Simulation summary

Task: estimate the optB88-vdW//rev-vdW-DF2 result for CH3CHC on Mo(110) (remark: the same calculation in rev-vdW-DF2 missed its lab check; some starts fell apart, so it may be short-lived).
Answer: formation energy w.r.t. CH4(g) + H2(g) 1.80 eV

Q: What does r2SCAN+rVV10//rev-vdW-DF2 give for COOH on CO-precovered Ru(0001) (9.8 CO/nm²) (periodic surface cell of 1.02 square nanometres) (remark: the same calculation in rev-vdW-DF2 missed its lab check on clean surfaces)?
A: The formation energy (gas-phase references: H2O, CH4, H2) is 1.37 eV and the adsorption energy penalty vs. the clean surface (positive = weaker binding) is 0.27 eV.

Task: estimate the HISS result for O interstitial in amorphous In-Zn-O (In:Zn = 1:2) (at a site where it rests at charge 0 as a peroxide ion, with O bonded to In at 2.23 Å, In at 2.32 Å, and O bonded to In at 2.19 Å, In at 2.29 Å, In at 2.41 Å, Fermi level at the conduction band minimum, against ½O2) (remark: a learned potential made the glass; not checked against measurements, and a related check on crystals missed; one site in one model).
Answer: E_form, charge state 0 0.71 eV and E_form, charge state -2 -1.50 eV

Q: What does rev-vdW-DF2 give for AlH(N(CH3)3)/Co(0001) (remark: this method missed its lab check)?
A: The formation energy ΔE_f with respect to solid aluminum and gaseous CH4, NH3 and H2 is 0.54 eV.

Q: What does RPBE//rev-vdW-DF2 give for H* on Rh(111) at an acac* precoverage of 2.5 nm⁻² (1.57 nm² cell, acac: acetylacetonate) (remark: the same calculation in rev-vdW-DF2 missed its lab check on clean surfaces)?
A: The H2(g)-referenced formation energy is -0.32 eV.

Task: estimate the DD-PBE0 result for a-InGaZnO4 (cooled at 3 K/ps) with interstitial H (mean across sites, E_F at CBM, reservoir ½H2) (remark: a learned potential made the glass; not checked against measurements).
Answer: E_form, charge state +1 -0.30 eV and formation energy E_f of the -1 charge state (-1 state restricted to the hydride) 0.77 eV

Q: What does hybrid DFT (HSE06) give for self-trapped holes (a peroxide at charge +2) in amorphous Ga-Zn oxide (Ga:Zn = 5:1) (on atoms within a few Å of an O site at the top of the valence band, originally bonded to Ga at 1.88 Å, Ga at 1.91 Å, Zn at 1.92 Å, Fermi level at the conduction band minimum, against the perfect film) (remark: a learned potential made the glass; not checked against measurements, and a related check on crystals missed; a single hole may be bound too weakly; one site in one model)?
A: The E_form, charge state +1 is 2.99 eV.

Task: estimate the DD-PBE0 result for the O-site N dopant in amorphous InGaZnO (In/Ga/Zn = 3/2/1) (O site, original bond lengths 1.97 Å (Ga) and 2.12, 2.19, 2.22 Å (In), Fermi energy at the CBM, relative to ½N2 and ½O2) (remark: a learned potential made the glass; not checked against measurements, and a related check on crystals missed; one site in one model).
Answer: E_form, charge state +1 6.19 eV and E_form, charge state -1 3.78 eV